DFT results

Q: What does DFT-HSE06 give for the point defect V<sub>Ni</sub><sup>0</sup> (next to 6 Fe, 2 Mn, 3 Ni and 1 Pd) in Mn<sub>2</sub>Fe<sub>4</sub>PdNi<sub>5</sub> (space group P2/m, #10) (calculated in a cell of 24 atoms)?
A: The density of electronic states g(E) within roughly 0.4 eV on either side of the Fermi level is 0.365 states/eV per atom, the spin polarization near the Fermi level is -39.50 %, the total magnetization of the cell is 46.77 μ_B and the highest spin moment of any atom is 3.909 μ_B.

Task: estimate the DFT-HSE06 result for a neutral Ca-on-Sn antisite in Ca3Al4Sn2 (space group P31m) (54-atom cell).
Answer: density of electronic states g(E) within roughly 0.4 eV on either side of the Fermi level 0.301 states/eV per atom

Q: What does PBEsol+U give for the point defect Mn<sub>Ru</sub> in Ba<sub>3</sub>ZrRu<sub>2</sub>O<sub>9</sub> (space group P6<sub>3</sub>/mmc, #194) (1/4 substitution)?
A: The density of electronic states g(E) within roughly 0.4 eV on either side of the Fermi level is 0.427 states/eV per atom, the spin polarization near the Fermi level is 1.54 %, the total magnetization of the cell is 2.901 μ_B and the highest spin moment of any atom is 3.063 μ_B.

Task: estimate the DFT-HSE06 result for Ba<sub>2</sub>AgGa<sub>3</sub> (space group Fmmm, #69).
Answer: density of electronic states g(E) within roughly 0.4 eV on either side of the Fermi level 0.541 states/eV per atom

Task: estimate the N12 result for the point defect Si<sub>O</sub> (site 1 of 2) in SrNi<sub>4</sub>O<sub>8</sub> (space group R-3m, #166) (1/16 substitution).
Answer: density of electronic states g(E) within roughly 0.4 eV on either side of the Fermi level 0.663 states/eV per atom, spin polarization near the Fermi level -4.54 %, total magnetization of the cell 2.762 μ_B and highest spin moment of any atom 0.886 μ_B

Q: What does vdW-DF3-opt1 give for the point defect Vac<sub>V</sub><sup>0</sup> (16-fold site) in Ti<sub>2</sub>V<sub>11</sub> (space group R-3m, #166) (calculated in a cell of 52 atoms)?
A: The density of electronic states g(E) within roughly 0.4 eV on either side of the Fermi level is 1.379 states/eV per atom.

Q: What does DFT-r2SCAN give for the point defect B<sub>i</sub><sup>0</sup> in HfPt<sub>9</sub>Zn<sub>2</sub> (space group P4/mmm, #123) (calculated in a cell of 24 atoms)?
A: The density of electronic states g(E) within roughly 0.4 eV on either side of the Fermi level is 0.502 states/eV per atom.

Q: What does DFT-PBEsol give for Sn<sub>2</sub>Ni<sub>4</sub>SeS<sub>5</sub> (space group Cm, #8)?
A: The density of electronic states g(E) within roughly 0.4 eV on either side of the Fermi level is 0.556 states/eV per atom, the isotropic shear modulus μ (Hill approximation) is 30.76 GPa, the VRH-averaged elastic modulus E is 80.52 GPa, the highest phonon frequency at q = 0 for the cell used in the calculation is 343.1 1/cm, the formation energy referenced to the P-3m1 phases of SnNi<sub>2</sub>Se<sub>3</sub> and SnNi<sub>2</sub>S<sub>3</sub> is 1.868 meV atom⁻¹ and the polycrystalline Poisson's ratio ν (Hill average) is 0.309.

Q: What does DFT (LDA) give for Y<sub>4</sub>SnTe<sub>4</sub> (space group C2/m, #12)?
A: The density of electronic states g(E) within roughly 0.4 eV on either side of the Fermi level is 0.168 states/eV per atom.

Q: What does DFT-PBEsol give for the point defect V<sub>C</sub><sup>0</sup> (site 4 of 6) in GeSi<sub>6</sub>C<sub>6</sub>Sn (space group Cm, #8) (calculated in a cell of 28 atoms)?
A: The density of electronic states g(E) within roughly 0.4 eV on either side of the Fermi level is 0.131 states/eV per atom.

Q: What does DFT-PBEsol give for BaAu2GaAl (space group I-4m2)?
A: The density of electronic states g(E) within roughly 0.4 eV on either side of the Fermi level is 0.523 states/eV per atom.

Q: What does r²SCAN+D3(BJ) give for the point defect V<sub>Sc</sub><sup>0</sup> (14-fold site) in Sc<sub>4</sub>Zn<sub>3</sub>Al (space group R-3m, #166) (calculated in a cell of 32 atoms)?
A: The density of electronic states g(E) within roughly 0.4 eV on either side of the Fermi level is 0.686 states/eV per atom.